{"compound": "Ni3CuO", "space_group": "Pm-3m", "system": "silver-on-copper substitution, 1/8 substitution", "method": "OFR2", "N(E) within ~0.4 eV of EF [states/eV per atom]": 1.117}
{"compound": "Ge3Se2Te", "space_group": "P21/m", "system": "(010) surface, 4.0 Å film", "method": "GGA-PBEsol", "ionization potential (IP) [eV]": 5.10}
{"compound": "(110) Cs2CrF6 surface", "space_group": "Fm-3m", "system": "thickness t = 9.4 Å", "method": "N12-SX", "maximum atom-resolved spin moment [μB]": 1.807}
{"compound": "(110) IrSbAs surface", "space_group": "P21/c", "system": "thickness t = 8.5 Å", "method": "optB86b-vdW", "remark": "doubtful: it includes the strain energy of another functional's geometry", "surface energy [J/m^2]": 1.77}
{"compound": "alpha-MoB2", "system": "zinc-on-molybdenum substitution, 1/8 substitution", "method": "r2SCAN+SOC", "N(E) within ~0.4 eV of EF [states/eV per atom]": 0.419}
{"compound": "(100) CaAuCuGe2 surface", "space_group": "I-4m2", "system": "thickness t = 6.3 Å", "method": "GGA-PBEsol", "WF [eV]": 4.13}
{"compound": "Ag3PSe4", "space_group": "Pmn21", "system": "chromium-on-silver substitution (site 2 of 2), 1/12 substitution", "method": "r²SCAN", "length of lattice vector a [Å]": 7.956, "length of lattice vector b [Å]": 7.328, "unit-cell parameter c [Å]": 6.660, "average distance from the impurity site to the 6 nearest atoms [Å]": 2.804, "relative change in mean atomic volume [%]": -0.443}
{"compound": "TiMoSe2Te2", "space_group": "C2/m", "method": "r2SCAN+D3(BJ)", "average distance between Ti and its 6 nearest neighbours [Å]": 2.659}
{"compound": "Ba2LaRh", "space_group": "P4/nmm", "method": "r²SCAN", "length of lattice vector a [Å]": 4.164, "unit-cell parameter c [Å]": 20.01}
{"compound": "Mn2FePtNi4", "space_group": "Cmmm", "method": "HSE06", "N(E) within ~0.4 eV of EF [states/eV per atom]": 0.300, "spin polarization near the Fermi level [%]": -30.13, "maximum atom-resolved spin moment [μB]": 4.035}
{"compound": "(010) TeO2 surface", "space_group": "Fdd2", "system": "thickness t = 13.2 Å", "method": "HSE06", "mean NN distance [Å]": 1.856, "film thickness (nucleus to nucleus) [Å]": 10.77, "closest atom–atom distance [Å]": 1.790}
{"compound": "SrPtAlGaSi", "space_group": "C2", "method": "GGA-PBEsol", "volume per atom [Å3/atom]": 19.5}